Computed values

compound & symmetry & case & method & result \\
\hline
RuSi & Pm-3m & randomly placed Si atoms on Ru sites, 2.8 per 100 lattice sites, or 6% of the Ru sites & PBEsol & shortest Ru–Ru distance 2.86 Å; shortest Ru–Si distance 2.34 Å; shortest Si–Si distance 2.33 Å \\
RhAl & Pm-3m & randomly placed Ru atoms on Rh sites, 11.8 per 100 lattice sites, or 24% of the Rh sites & PBEsol & shortest Ru–Ru distance 2.98 Å; shortest Ru–Rh distance 2.95 Å; shortest Ru–Al distance 2.52 Å; shortest Rh–Rh distance 2.93 Å; shortest Rh–Al distance 2.53 Å; shortest Al–Al distance 2.86 Å \\
TaC & Fm$\bar{3}$m, #225 & ruthenium atoms randomly occupying tantalum lattice sites, 24% of Ta sites, equivalent to 12.0 per 100 total lattice sites & PBEsol & shortest Ru–Ru distance 3.06 Å; shortest Ru–Ta distance 2.78 Å; shortest Ru–C distance 2.03 Å; shortest Ta–Ta distance 2.98 Å; shortest Ta–C distance 2.05 Å; shortest C–C distance 2.77 Å \\